DFT results

transition-state theory on RPBE//r2SCAN+rVV10 run on bilayer-stepped 4H-SiC(0001), otherwise H-saturated, reaction F* + H* → HF(g) (recombinative desorption) at an atom of a step's edge and the lower terrace's nearest (C-F and Si-H), periodic surface cell, 2.62 nm² (remark: r2SCAN+rVV10 missed its lab check on barriers) finished: common logarithm of the reaction rate constant over the barrier (s⁻¹) at T = 1100 °C = 5.6, common logarithm of the reaction rate constant over the barrier (s⁻¹) at T = 1350 °C = 6.9, common logarithm of the reaction rate constant over the barrier (s⁻¹) at T = 1600 °C = 7.9